DFT results

Formula  System  Method  Remark  Result
α-quartz SiO2(10-10) with 7.6 vicinal silanols per nm²  reaction O-H* + InMe3 → O-InMe2* + CH4 (first ligand exchange), 1.31 nm² cell  HSE06-D3(BJ)//r2SCAN+rVV10  not checked against measurements  adsorption energy before reaction (negative if bound) -0.81 eV; ΔE_rxn from the separated reactants to the separated products -2.05 eV; reaction energy to the adsorbed product state, referenced to the separated reactants, before desorption -2.24 eV; energy cost of desorbing the gaseous product from the surface 0.18 eV
amorphous AlOF  ligand transfer F* + SiHCl(CH3)2 → H* + SiFCl(CH3)2, which hands H to a top Al atom (originally bonded to 4 F and 2 O), 1.39 nm² cell  HSE06-D3(BJ)//r2SCAN+rVV10  not checked against measurements; one site of one small amorphous model; the starting site has a lower form  adsorption energy before reaction (negative if bound) -0.93 eV; ΔE_rxn (separated reactants → separated products) 0.48 eV; reaction energy to the adsorbed products, referenced to the separated reactants, excluding desorption 0.60 eV
hydroxylated rutile SnO₂(110) with 4.7 terminal OH and 4.7 bridging OH per nm²  reaction OH* + H2O2 → OOH* + H2O (surface group's replacement), 1.29 nm² simulation cell  r2SCAN+rVV10  not checked against measurements; sensitive to the slab's thickness  adsorption energy before reaction (negative if bound) -0.66 eV; ΔE_rxn from the separated reactants to the separated products 0.16 eV; energy of reaction from isolated reactants to isolated products, at the best site identified -0.23 eV; reaction energy to the adsorbed product state, referenced to the separated reactants, before desorption -0.57 eV; energy cost of desorbing the gaseous product from the surface 0.72 eV
otherwise clean InSb(110)  reaction AsH2C(CH3)3(g) + CH3* → AsHC(CH3)3* + CH4(g) (exchange with a surface group; the molecule's H atom bonds to the surface group's C atom, and the rest of the molecule stays on the surface) at a surface In atom, a neighbouring Sb bears H, 1.80 nm² cell  HSE06-D3(BJ)//r2SCAN+rVV10  not checked against measurements  adsorption energy before reaction (negative if bound) -1.18 eV; ΔE_rxn from the separated reactants to the separated products -1.17 eV; reaction energy to the adsorbed product state, referenced to the separated reactants, before desorption -1.45 eV; energy cost of desorbing the gaseous product from the surface 0.28 eV
otherwise clean 2×2 reconstruction of the InP(111)A face  reaction AsH3(g) + CH3* → AsH2* + CH4(g) (exchange with a surface group; the molecule's H atom bonds to the surface group's C atom, and the rest of the molecule stays on the surface) at a surface In atom, adjacent P-H group, surface supercell of 1.80 nm²  ωB97M-V//r2SCAN+rVV10  not checked against measurements  adsorption energy before reaction (negative if bound) -0.48 eV; ΔE_rxn from the separated reactants to the separated products -1.12 eV; reaction energy to the adsorbed product state, referenced to the separated reactants, before desorption -1.31 eV; energy cost of desorbing the gaseous product from the surface 0.19 eV
bare (101) surface of anatase TiO₂  reaction TiCl4 → TiCl3* + Cl* (dissociative adsorption), computational cell spanning 1.16 nm^2  rev-vdW-DF2//r2SCAN+rVV10  not checked against measurements  reactant adsorption energy (negative if bound) -1.37 eV; ΔE from reactants at infinite separation to product -1.39 eV
H-terminated Si(100)-(2×1) with one H per dimer atom  reaction Si-H* + Al(OiPr)3 → Si-Al(OiPr)2* + iPrOH (ligand exchange on a hydrogen-ended surface), computational cell spanning 1.18 nm^2  HSE06-D3(BJ)//r2SCAN+rVV10 with a ωB97M-V cluster correction  not checked against measurements  reactant adsorption energy (negative if bound) -0.86 eV; ΔE_rxn (separated reactants → separated products) 0.51 eV; ΔE_rxn from separated reactants to products still adsorbed on the surface -0.74 eV; ΔE for desorption of the volatile product 1.26 eV
H-terminated Ge(100)-(2×1) with one H per dimer atom  reaction Ge-H* + InMe3 → Ge-Me* + InHMe2 (ligand's swap with surface hydrogen), 1.28 nm² simulation cell  ωB97M-V//r2SCAN+rVV10  not checked against measurements  adsorption energy before reaction (negative if bound) -0.60 eV; ΔE_rxn from the separated reactants to the separated products -0.09 eV; reaction energy to the adsorbed product state, referenced to the separated reactants, before desorption -0.62 eV; energy cost of desorbing the gaseous product from the surface 0.53 eV
otherwise hydrogen-terminated diamond(111)  reaction PH3(g) → PH2* + H* (dissociative adsorption) at two neighbouring top atoms (bare C and bare C), 0.88 nm² simulation cell  RPBE//r2SCAN+rVV10  not checked against measurements; a structure isn't fully relaxed; its electronic state is in doubt  adsorption energy before reaction (negative if bound) 0.11 eV; overall reaction energy, from the separated reactants to the product -2.53 eV
clean monoclinic HfO₂(1̄11) surface  etch step Cl2(g) → Cl (on 1 Hf and 1 O) + Cl (on 1 Hf), with the surface's Hf-O parted (Cl2 breaking its Cl-Cl bond), in-plane supercell area: 1.31 nm2  RPBE//r2SCAN+rVV10  not checked against measurements  adsorption energy before reaction (negative if bound) 0.01 eV; reaction energy ΔEr from the isolated reactants to the product 0.26 eV
pristine (111) facet of bixbyite-phase In₂O₃  etch step SF4(g) → F (on 2 In) + SF3 (on 1 O) (SF4 breaking its S-F bond), lateral cell size: 1.78 nm²  r2SCAN+rVV10  not checked against measurements  reactant adsorption energy (negative if bound) -0.80 eV; energy of the product state with respect to the non-interacting reactants -2.01 eV
NH₂/NH-terminated β-Si₃N₄(0001) (6.0 and 6.0 nm⁻², respectively)  etch step (*N)2GeF2 + HF(g) → (*N)GeF3···*NH (HF adding across the Ge-N back bond; once the site has reacted with 1 HF; Ge in place of the reacting Si atom; the site also has a dative bond to *NH2), in-plane supercell area: 1.50 nm2  RPBE//r2SCAN+rVV10  not checked against measurements  adsorption energy before reaction (negative if bound) -0.59 eV; reaction energy ΔEr from the isolated reactants to the product 0.10 eV; ΔE (separated reactants → product, best site) -0.15 eV
hydroxylated α-Al₂O₃ (0001) with a bridging OH density of 15.3 nm⁻²  reaction O-H* + SiH3Cl → O-SiH3* + HCl (first ligand exchange), computational cell spanning 1.37 nm^2  r2SCAN+rVV10  not checked against measurements  reactant adsorption energy (negative if bound) -0.45 eV; ΔE_rxn (separated reactants → separated products) -0.02 eV; energy of reaction ΔEr at the most favourable site studied (reactants and products both separated) -0.22 eV
hydroxylated hexagonal La₂O₃(0001) at a coverage of 10.0 OH per nm²  reaction O-TiCl3* + H2O → O-TiCl2(OH)* + HCl (co-reactant's ligand exchange; following O-H* + TiCl4 → O-TiCl3* + HCl; the grafted Ti is bonded to one O and two OH of the surface), 1.20 nm² simulation cell  r2SCAN+rVV10  not checked against measurements  adsorption energy before reaction (negative if bound) -0.99 eV; ΔE_rxn from the separated reactants to the separated products 0.52 eV; reaction energy to the adsorbed product state, referenced to the separated reactants, before desorption -0.12 eV; energy cost of desorbing the gaseous product from the surface 0.64 eV
HfF₄(100) with one added HfF₄ unit  ligand transfer F* + Sn(acac)2 → acac* + SnF(acac), which hands acac to the added Hf atom (originally bonded to 6 F), in-plane supercell area: 1.52 nm2  rev-vdW-DF2//r2SCAN+rVV10  not checked against measurements  adsorption energy before reaction (negative if bound) -1.43 eV; ΔE_rxn (separated reactants → separated products) -0.97 eV; reaction energy to the adsorbed products, referenced to the separated reactants, excluding desorption -2.19 eV; desorption energy of the gaseous reaction product 1.22 eV; reaction energy from the separated reactants to the separated products, in the surface's lowest form found -1.22 eV
zinc-blende ZnS(110), with one H₂S for each top Zn, a third of them split into SH and H  reaction S-H* + SiMe3(NMe2) → S-SiMe3* + HNMe2 (first ligand exchange), 1.22 nm² simulation cell  HSE06-D3(BJ)//r2SCAN+rVV10  not checked against measurements; a more strongly bound state lies off this path; the reference surface relaxed to a lower form  adsorption energy before reaction (negative if bound) -0.53 eV
hydroxylated MgO(111), with 13.1 bridging OH per nm²  etch step *Mg + *OH + HF(g) → *Mg-F + H2O(g) (HF turning OH into H2O), 0.91 nm² cell  RPBE//r2SCAN+rVV10  not checked against measurements  reactant adsorption energy (negative if bound) -0.55 eV; ΔE (separated reactants → separated products) -1.05 eV; E(adsorbed products) − E(separated reactants) -1.33 eV; energy required to desorb the volatile reaction product 0.28 eV
Re(0001) clean surface  reaction Ti(NMe2)4 → Ti(NMe2)3* + NMe2* (dissociative adsorption), 1.05 nm² simulation cell  RPBE//r2SCAN+rVV10  not checked against measurements  adsorption energy before reaction (negative if bound) 0.42 eV; overall reaction energy, from the separated reactants to the product 0.92 eV; ΔE_rxn from the separated reactants to the product, at the most favourable site found 0.28 eV
amorphous InGaZnO₄ with a surface OH density of 6.9 nm⁻²  reaction OH* + HCOOH → O2CH* + H2O (surface group's replacement), computational cell spanning 1.16 nm^2  HSE06-D3(BJ)//r2SCAN+rVV10  not checked against measurements; a more strongly bound state lies off this path; one patch of a glass that a learned potential made; the gas binds more strongly elsewhere, from where a barrier would be higher  reactant adsorption energy (negative if bound) -0.97 eV
hydroxylated m-ZrO₂(001) slab carrying 7.5 bridging OH groups per square nanometre  reaction O-Ti(NMe2)3* + H2O → O-Ti(NMe2)2(OH)* + HNMe2 (co-reactant's ligand exchange; following O-H* + Ti(NMe2)4 → O-Ti(NMe2)3* + HNMe2; the grafted Ti is bonded to two O and one OH of the surface), computational cell spanning 1.07 nm^2  HSE06-D3(BJ)//r2SCAN+rVV10  not checked against measurements  reactant adsorption energy (negative if bound) -0.79 eV; ΔE_rxn (separated reactants → separated products) -0.51 eV; energy of reaction ΔEr at the most favourable site studied (reactants and products both separated) -0.78 eV; ΔE_rxn from separated reactants to products still adsorbed on the surface -1.55 eV; ΔE for desorption of the volatile product 1.03 eV
clean (101̄0) facet of wurtzite-phase ZnO  reaction GaMe3 → GaMe2* + Me* (dissociative adsorption), 1.34 nm² simulation cell  rev-vdW-DF2//r2SCAN+rVV10  not checked against measurements  adsorption energy before reaction (negative if bound) -1.48 eV; overall reaction energy, from the separated reactants to the product -1.55 eV
α-AlF₃(011̄2), 5c site  ligand transfer F* + Al(C2H5)3 → C2H5* + AlF(C2H5)2, which hands C2H5 to a top Al atom (originally bonded to 5 F), in-plane supercell area: 1.92 nm2  HSE06-D3(BJ)//r2SCAN+rVV10  not checked against measurements  adsorption energy before reaction (negative if bound) -2.14 eV; reaction energy to the adsorbed products, referenced to the separated reactants, excluding desorption -1.20 eV; reaction energy from the separated reactants to the separated products, in the surface's lowest form found 0.41 eV
4H-SiC(0001), with one OH on each top Si atom  reaction O-H* + Ti(NMe2)4 → O-Ti(NMe2)3* + HNMe2 (first ligand exchange), 0.98 nm² cell  rev-vdW-DF2//r2SCAN+rVV10  not checked against measurements; on the hexagonally stacked one of this polytype's two terraces  adsorption energy before reaction (negative if bound) -0.60 eV; ΔE_rxn from the separated reactants to the separated products -0.83 eV; reaction energy to the adsorbed product state, referenced to the separated reactants, before desorption -0.57 eV
AlN(0001), with three F for every four top Al atoms  etch step *AlF + HCl(g) → *AlF-Cl + H (on 1 N), where Cl is shared with Al (HCl splitting its H-Cl bond), at a site with one Al that starts bonded to F at 1.67, N at 1.91, N at 1.93 and N at 1.93 Å, 1.00 nm² cell  rev-vdW-DF2//r2SCAN+rVV10  not checked against measurements; the polar slab has an unscreened field  reactant adsorption energy (negative if bound) -0.96 eV
Cl-passivated Ge(001)-(2×1)  reaction SiH2Cl2(g) + Cl* → H* + SiHCl3(g) (exchange with a surface group; the two bonds swap partners) at a surface Sn atom next to Ge, 2.56 nm² simulation cell  ωB97M-V//r2SCAN+rVV10  not checked against measurements  adsorption energy before reaction (negative if bound) -0.33 eV; ΔE_rxn from the separated reactants to the separated products -0.20 eV; reaction energy to the adsorbed product state, referenced to the separated reactants, before desorption -0.57 eV; energy cost of desorbing the gaseous product from the surface 0.37 eV
otherwise clean GaN(112̄0) surface  reaction NH3(g) + Cl* → NH2* + HCl(g) (exchange with a surface group; the molecule's H atom bonds to the surface group's Cl atom, and the rest of the molecule stays on the surface) at a surface Ga atom, H adsorbed on a neighboring N atom, simulation cell of 1.14 nm²  RPBE//r2SCAN+rVV10  not checked against measurements  reactant adsorption energy (negative if bound) -1.21 eV; ΔE_rxn (separated reactants → separated products) 0.94 eV
Cu(110) clean surface  reaction Ti(NMe2)4 → Ti(NMe2)3* + NMe2* (dissociative adsorption), 1.08 nm² simulation cell  rev-vdW-DF2//r2SCAN+rVV10  not checked against measurements  adsorption energy before reaction (negative if bound) -1.57 eV; overall reaction energy, from the separated reactants to the product -1.43 eV; ΔE_rxn from the separated reactants to the product, at the most favourable site found -1.93 eV